Calculated properties

Crystal; Case; Theory; Remark; Shortest bond length Ir-Ir [Å]; Longest bond length Ir-Ir [Å]; Bond length Ir-C (to the adsorbate) [Å]
bare Ir(111); "surface Ir atom (bonded to 9 Ir, and to C of the adsorbate; 0.1 Å above the adsorbate-free surface's top heavy atom; one of 2 alike) beside the adsorbed product of the step CoCp(CO)2 → Co(C5H5)(CO)* + CO*, coverage 0.98 per nm²"; r2SCAN+rVV10; the product may have lower forms; 2.67; 2.78; 2.10